First-principles data

compound & case & functional & remark & energy measured from that of the AbA BaB registry [meV per unit cell] & interlayer distance between facing atomic planes [angstrom] & electrostatic potential difference (vacuum above minus vacuum below) [mV] \\
\hline
bilayer of H-WSTe (S-W-Te from the bottom) with its upper layer shifted 1/6 of the cell's long diagonal from AbA AcA stacking & sites lettered from the bottom, anions in capitals, AbA BaB is at 1/3 & r²SCAN+rVV10 & not checked against measurements; rough, as the gap is nearly or fully closed & 49.60 & 3.666 & 2734.0 \\